{"formula": "anatase TiO₂/HfO₂ (001) superlattice", "case": "layer thicknesses of 5 and 1 cation planes, stress-free C2 structure", "xc": "GGA-PBEsol", "remark": "not checked against measurements; its symmetry isn't settled; a negative frequency is imaginary", "min. optical phonon freq. at Γ (36 atoms/cell, no NAC) [cm^-1]": -7, "Gamma-point frequency of the top optical branch (36-atom cell, nonanalytic term omitted) [cm^-1]": 884}
{"formula": "anatase polymorph of TiO₂ with substitution of 1 Ti by In and 1 O by Cl in every 16 formula units", "case": "lowest-energy ordering sampled, stress-free Pm structure", "xc": "GGA-PBEsol", "remark": "not checked against measurements", "min. optical phonon freq. at Γ (48 atoms/cell, no NAC) [cm^-1]": 47, "Gamma-point frequency of the top optical branch (48-atom cell, nonanalytic term omitted) [cm^-1]": 918}
{"formula": "perovskite-structured SrZrO₃ with 1 vacancy on the Zr sublattice and 2 on the O sublattice per 8 f.u.", "case": "stress-free P1 structure, lowest-energy arrangement identified", "xc": "GGA-PBEsol", "remark": "not checked against measurements; the perovskite cell is partly reconstructed", "min. optical phonon freq. at Γ (37 atoms/cell, no NAC) [cm^-1]": 58, "Gamma-point frequency of the top optical branch (37-atom cell, nonanalytic term omitted) [cm^-1]": 771}
{"formula": "perovskite (CaTiO₃)_8 cell with Nd occupying 2 of the Ca positions and 1 more left vacant", "case": "lowest-energy ordering found, stress-free Pmm2 structure", "xc": "GGA-PBEsol", "remark": "not checked against measurements", "min. optical phonon freq. at Γ (39 atoms/cell, no NAC) [cm^-1]": 45, "Gamma-point frequency of the top optical branch (39-atom cell, nonanalytic term omitted) [cm^-1]": 815}
{"formula": "perovskite SrZrO₃ with 1 In substituting for Zr and 1 H interstitial per 8 formula units", "case": "stress-free P1 structure, lowest-energy arrangement identified", "xc": "GGA-PBEsol", "remark": "not checked against measurements", "min. optical phonon freq. at Γ (41 atoms/cell, no NAC) [cm^-1]": 68, "Gamma-point frequency of the top optical branch (41-atom cell, nonanalytic term omitted) [cm^-1]": 3238}
{"formula": "perovskite CaTiO3 with 2 Na for Ca and 2 Ta for Ti in 8 formula units", "case": "one quasi-random cell, stress-free, space group P1", "xc": "GGA-PBEsol", "remark": "not checked against measurements", "min. optical phonon freq. at Γ (40 atoms/cell, no NAC) [cm^-1]": 53, "Gamma-point frequency of the top optical branch (40-atom cell, nonanalytic term omitted) [cm^-1]": 870}
{"formula": "perovskite BaTiO₃:C (1 C_Ti per 8 f.u.)", "case": "fully optimized at 0 GPa, R3m space group", "xc": "GGA-PBEsol", "remark": "not checked against measurements; functionals give different forms of the perovskite cell", "min. optical phonon freq. at Γ (40 atoms/cell, no NAC) [cm^-1]": 86, "Gamma-point frequency of the top optical branch (40-atom cell, nonanalytic term omitted) [cm^-1]": 1379}
{"formula": "perovskite CaTiO₃ with 1 Ga_Ti and 1 Ta_Ti substitutions in 8 formula units", "case": "stress-free P1 structure, lowest-energy arrangement identified", "xc": "GGA-PBEsol", "remark": "not checked against measurements", "min. optical phonon freq. at Γ (40 atoms/cell, no NAC) [cm^-1]": 49, "Gamma-point frequency of the top optical branch (40-atom cell, nonanalytic term omitted) [cm^-1]": 835}